Computed values

Task: estimate the transition-state theory on r2SCAN+rVV10 result for the reaction O-[C4H12NSi]* + Mo(NtBu)2(NMe2)2 → O-Mo(NtBu)2(NMe2)* + [C4H12NSi]NMe2 (Mo(NtBu)2(NMe2)2 = bis(tert-butylimido)bis(dimethylamido)molybdenum) at a full inhibitor layer of bis(dimethylamino)dimethylsilane (bound by SiMe2(NMe2)2 + H* → SiC4H12N* + C2H7N; 2.1 per nm²) on a-SiO2 slab with 4.1 surface OH per nm² (supercell area 1.45 nm², p_gas = 10 Pa) (remark: not checked against measurements; from a constrained structure, not a true saddle; one patch of a glass that a learned potential made; the slab has a lower form; with estimated vibrations).
Answer: log10 of the site-normalized net reaction rate in s⁻¹ at 150 °C, with competing channels neglected -24.3, log10 of the site-normalized net reaction rate in s⁻¹ at 250 °C, with competing channels neglected -21.2 and log10 of the site-normalized net reaction rate in s⁻¹ at 350 °C, with competing channels neglected -19.0